{"compound": "alpha-MoSi2", "space_group": "I4/mmm", "method": "HSE06 with spin–orbit coupling", "intrinsic electrical conductivity in the a direction divided by the relaxation time at 300 K [×10¹⁸ per Ω m s]": 83, "intrinsic electrical conductivity in the a direction divided by the relaxation time at 600 K [×10¹⁸ per Ω m s]": 84, "intrinsic electrical conductivity in the a direction divided by the relaxation time at 900 K [×10¹⁸ per Ω m s]": 84, "intrinsic σ/τ along c at 300 K [×10¹⁸ per Ω m s]": 110, "intrinsic σ/τ along c at 600 K [×10¹⁸ per Ω m s]": 110, "intrinsic σ/τ along c at 900 K [×10¹⁸ per Ω m s]": 110}
{"compound": "K3LuV2O8", "space_group": "P-3m1", "method": "r2SCAN", "wavenumber of the highest-lying longitudinal polar phonon [cm⁻¹]": 1011}